| compound | space group | system | theory | result |
|---|---|---|---|---|
| CuAlS$_2$ | Pmn2$_1$, No. 31 | - | HSE | optical transition energy (median) 7.062 eV |
| cubic perovskite KCdF$_3$ | - | - | PBEsol+D3(BJ) | optical transition energy (median) 12.63 eV |
| Lu$_2$Pb$_2$O$_7$ | Fd$\bar{3}$m, No. 227 | - | r²SCAN | optical transition energy (median) 7.183 eV |
| AuS2Cl | C2221 | +0.5% uniaxial strain along [100] | rev-vdW-DF2 | optical transition energy (median) 2.172 eV; strain energy per atom 0.160 meV per atom; uniaxial stress (+ tensile, − compressive) 0.493 GPa |
| TaVP$_2$O$_{10}$ | P4mm, No. 99 | under 4 GPa pressure | GGA-PBEsol | optical transition energy (median) 5.916 eV |
| CdZnPbO$_4$ | P2/m, No. 10 | lattice fixed to that of CdZnSnO$_4$ | r²SCAN | optical transition energy (median) 6.949 eV |
| AgAlO2 | P63/mmc | - | GGA-PBEsol | optical transition energy (median) 4.807 eV |
| hexagonal LiO | - | -0.75% strain applied along the [1$\bar{1}$00] axis | GGA-PBEsol | optical transition energy (median) 9.282 eV; strain energy per atom 0.300 meV per atom; uniaxial stress (+ tensile, − compressive) -1.165 GPa |
| Rb$_2$KNb$_3$O$_9$ | P3m1, No. 156 | under 12 GPa pressure | mBJ | optical transition energy (median) 7.157 eV |
| Cd$_3$Ga$_3$Si$_2$SbO$_{14}$ | P321, No. 150 | - | TASK | optical transition energy (median) 12.39 eV |
| Zn$_2$BiSbO$_6$ | R$\bar{3}$, No. 148 | - | G0W0+BSE | optical transition energy (median) 6.846 eV |
| Ba$_2$BiTaO$_6$ | R$\bar{3}$, No. 148 | under 6 GPa pressure | vdW-DF-cx | optical transition energy (median) 6.628 eV |
| CdAs2 | I4122 | +2% biaxial strain in the (110) plane | r2SCAN+D3(BJ) | optical transition energy (median) 3.247 eV |
| ScHSSe | Cmc2$_1$, No. 36 | biaxially strained by +3% in the (010) plane, cell otherwise fixed | rev-vdW-DF2 | optical transition energy (median) 4.457 eV; strain energy per atom 12.56 meV per atom; avg. in-plane stress (+ = tension) 3.034 GPa |
| ordered Cd$_{0.25}$Mg$_{0.75}$Se | Pmm2, No. 25 | - | HSE06+BSE | optical transition energy (median) 5.214 eV |
| Mg$_2$AsN$_3$ | Cmc2$_1$, No. 36 | strained +2.25% in shear between [100] and [001] | GGA-PBEsol | optical transition energy (median) 7.489 eV; strain energy per atom 1.493 meV per atom; τ$_{shear}$ 1.759 GPa |